trigonal AgLaPt2Si2 (space group No. 164)
functional: r2SCAN meta-GGA
volume: 18.7 Å³/atom

B2PN (space group Amm2)
functional: DFT-LDA
highest zone-centre vibration of the computed cell: 1278 cm⁻¹

trigonal AlMo2N4Ti (space group No. 156)
functional: HSE06 hybrid DFT
density of states within about 0.2 eV of the Fermi level: 0.319 states/eV per atom

rhombohedral BiInSe2 (space group No. 160), in the unit cell of YInSe2
functional: r2SCAN meta-GGA
calculated smallest direct gap: 0.525 eV

monoclinic GeSSeSn (space group No. 8)
functional: vdW-DF3-opt1
formation energy: -0.39 eV/atom

rhombohedral MgO7Sn2Zn4 (space group No. 160)
functional: HSE03
calculated band gap: 0.00 eV

rhombohedral F6PdSn (space group No. 148)
functional: vdW-DF-cx
remark: doubtful: it includes the strain energy of another functional's geometry
formation energy: -1.89 eV/atom

rhombohedral nickel metasilicate (NiSiO3) (space group No. 148), uniaxial strain ε = -0.75% along [0001]
functional: SCAN
net magnetic moment: 0.40 μB/atom